Computed values

harmonic transition-state theory on RPBE//rev-vdW-DF2 gives the reaction Mo(PhEt)2* → Mo(cyclo[C(CHCH3)CHCHCHCHCH])(PhEt)* + H* on Mo(110) (PhEt: ethylbenzene) (remark: an adsorbate's ring lies on the surface, and has nearly left its metal) a log10(k_rev/s⁻¹) at 300 °C, per site at unit coverages of -9.9. harmonic transition-state theory on optB88-vdW//rev-vdW-DF2 predicts that the reaction Si2H6* → SiH3SiH2* + H* on Rh(111) precovered with 1.3 hfac per nm² (1.57 nm² cell, hfac: hexafluoroacetylacetonate) (remark: the same calculation in rev-vdW-DF2 missed its lab check on clean surfaces' barriers; no saddle was found on the path; further bonds break past the saddle) has a log10(k_rev/s⁻¹) at 300 °C, per site at unit coverages of -10.5 and a common logarithm of the reaction probability per surface collision from the gas phase at 300 °C, layer blocking not included of -0.2. harmonic transition-state theory on RPBE//rev-vdW-DF2 gives the reaction SiHI3* → SiI3* + H* on Si-terminated ZrSi2(021) (axes c < a < b) (remark: the path may rise further; only an estimate, as no saddle converged) a log10(k_rev/s⁻¹) at 300 °C, per site at unit coverages of 1.5 and a log₁₀ of the surface reaction probability per collision from the gas phase at 300 °C of -10.3. harmonic transition-state theory on RPBE//rev-vdW-DF2 predicts that SiH₂I₂* → SiHI₂* + H* on tetragonal MoSi₂(112), Si-terminated, 1.8 C₆H₆ nm⁻² precoverage (slab cell with a surface area of 1.65 nm²) (remark: an adsorbed state may be short-lived) has a log10(k_rev/s⁻¹) at 300 °C, per site at unit coverages of 2.9.